Calculated properties

Within r2SCAN on HSE06 geometries, the point defect Zr_i in baddeleyite (ZrO2) (charge -1, spin 1/2, about C1 symmetry, nucleus: Zr with 7 O at 2.04 to 2.29 Å, 3.37 Å from the atom with the most spin) (remark: hardly checked against measurements for such a metal; much of the isotropic part may be the PAW potential's error; the isotropic part is numerically unsure by about 3 MHz; the orbital term is left out, and may be large; the isotropic part lacks core polarization; in a test radical the isotropic part was over 25% off the all-electron value) is found to have an isotropic ⁹¹Zr hyperfine coupling a of -9.98 MHz.
Within r2SCAN on HSE06 geometries, the point defect Va_Hf in ZrHfO4 [Pc] (polar orthorhombic phase, Hf and Zr in alternate (001) planes, charge -3, spin 1/2, about C1 symmetry, nucleus: Zr with 7 O at 2.00 to 2.31 Å, 2.14 Å from the atom with the most spin) (remark: this charge is never the stable one; the isotropic part is numerically unsure by about 3 MHz; the isotropic part lacks core polarization; in a test radical the isotropic part was over 25% off the all-electron value) is found to have an isotropic ⁹¹Zr hyperfine coupling a of 11.1 MHz.